[PET-OMat-S (machine-learned potential)] PbMgCs2P2 (P-4m2, #115) (remark: without LO-TO splitting): maximum zone-center phonon frequency (no LO-TO splitting) = 235 cm^-1
[HSE] CoNa2Se2 (Ibam, #72), ferromagnetic alignment: largest local spin magnetic moment μ_spin = 2.461 μB